Calculated properties

TiGeO4 [Pmn21] | MACE-MPA-0 (machine-learned potential) | formation energy -2.48 eV/atom
Mg3Se2Te [P-3m1] | GGA-PBEsol | lattice constant a 3.963 Å | lattice constant c 9.713 Å | density 4.505 g/cm³ | mean distance to the nearest neighbour 2.782 Å
Y4P2Se3 [P-6m2] | r²SCAN | theoretical band gap 0.00 eV
S4 W1 Zr1, 2D slab, +1% uniaxial strain in its plane, at right angles to a shortest lattice vector, other dimensions held | PET-OMAD-S (machine-learned potential) | energy relative to the unstrained cell 0.880 meV/atom | uniaxial stress, positive in tension 0.868 N/m